SiO2 (silicon(IV) oxide), (100) surface slab, about 10 Å thick, with selenium in place of the outermost oxygen / DFT (PBEsol) / work function φ: 3.70 eV
C54 TiSi2 (Fddd), (100) surface, 3.6 Å film / WC / work function φ: 3.71 eV [expt.: TiSi2 (Fddd): work function 3.95 eV]
(010) CoPtAl2 surface (Pmc2_1), d_slab = 5.2 Å / DFT (PBE) / work function φ: 4.31 eV
Ge2PBr, neutral V_Br in a sheet, 32-atom simulation cell, biaxially strained in-plane by +2% / DFT (PBE) (remark: doubtful) / work function φ: 4.94 eV
(001) Ti6GaAl5 surface (C2/m), d_slab = 17.8 Å / DFT (PBEsol) / work function φ: 4.11 eV
(100) InTaO2S2 surface (Cmmm), d_slab = 10.1 Å / DFT (PBE) / work function φ: 6.78 eV
(10-10) PdNiSi surface (P-62m), d_slab = 16.0 Å / r2SCAN meta-GGA / work function φ: 4.73 eV
Ag2In (R3m), (11-20) surface, 7.6 Å film / DFT (PBE) / work function φ: 4.01 eV
MgP2SnS6, Hg_P in a sheet, 1 of 6 replaced / DFT (PBEsol) (remark: doubtful) / work function φ: 5.37 eV
VC (vanadium(IV) carbide), (001) surface slab, about 8 Å thick, with tungsten in place of the outermost vanadium / r2SCAN meta-GGA / work function φ: 4.34 eV
(111) pyrite-type platinum diantimonide surface, d_slab = 7.5 Å / DFT (PBEsol) (remark: doubtful: the cell's symmetry or starting geometry may have kept it from a lower structure) / work function φ: 4.60 eV
(11-20) alpha-tungsten monocarbide surface, d_slab = 4.4 Å / DFT (PBE) / work function φ: 4.53 eV [expt.: WC (P-6m2): work function 4.3 eV]
(100) TaSiAs surface (P4/nmm), d_slab = 8.7 Å / DFT-LDA / work function φ: 4.83 eV
TaNbP2 (Imm2), (010) surface, 5.0 Å film / DFT (PBEsol) / work function φ: 4.66 eV
TaVSn4S2Se10, sheet / DFT (PBEsol) (remark: doubtful) / work function φ: 5.75 eV
(110) TiZrN2 surface (P4/mmm), d_slab = 4.4 Å / r2SCAN meta-GGA / work function φ: 2.47 eV
(001) rocksalt zirconium(III) nitride surface, d_slab = 20.5 Å / DFT (PBE) / work function φ: 2.25 eV [expt.: ZrN (Fm-3m): work function 3.9 eV]
(100) MgAl2 surface (Cmcm), d_slab = 4.2 Å / DFT-LDA / work function φ: 3.62 eV
TiAs2 (titanium diarsenide) (Pnnm), (010) face, d_slab = 3.3 Å / DFT (PBEsol) / work function φ: 4.32 eV
(10-10) AlCu surface (R-3m), d_slab = 6.3 Å / AM05 / work function φ: 4.13 eV
(010) TiTaAl6 surface (C2/m), d_slab = 7.6 Å / DFT (PBE) / work function φ: 4.08 eV
Co2GeSi (P21), (100) surface, 9.0 Å film / DFT (PBE) / work function φ: 4.30 eV
(10-10) AuCuSn2 surface (P-3m1), d_slab = 14.7 Å / DFT (PBEsol) / work function φ: 4.33 eV
(100) PtCu surface (C2/m), d_slab = 10.6 Å / DFT (PBEsol) / work function φ: 4.87 eV
PdNiGe2 (Pmc21), (010) surface, 18.0 Å film / r2SCAN meta-GGA / work function φ: 4.25 eV
(111) γ′-TiNi3 surface, d_slab = 8.2 Å / r2SCAN meta-GGA / work function φ: 4.96 eV
(10-11) hexagonal niobium diboride surface, d_slab = 4.2 Å / DFT (PBEsol) / work function φ: 4.60 eV [expt.: NbB2 (P6/mmm): work function 3.65 eV (thermionic emission)]
In (indium metal) (P6_3/mmc), (0001) face, d_slab = 19.4 Å / r2SCAN+rVV10 / work function φ: 3.98 eV [expt.: In (phase not stated): work function 4.12 eV (polycrystal or average over low-index faces)]
(111) L12-ordered Fe3Pt surface, d_slab = 8.6 Å / vdW-DF-cx / work function φ: 4.68 eV
TaNb2N3 (Amm2), (010) surface, 8.9 Å film / rev-vdW-DF2 / work function φ: 4.51 eV
(0001) 2H-metallic silver surface, d_slab = 7.1 Å / DFT-LDA (remark: doubtful: the k-mesh, or the interpolation on it, may be too coarse) / work function φ: 4.93 eV [expt.: Ag (Fm-3m): work function 4.3 eV (bulk)]
MoCo2B4, (001) surface slab, ca. 12 Å thick / r2SCAN meta-GGA / work function φ: 5.08 eV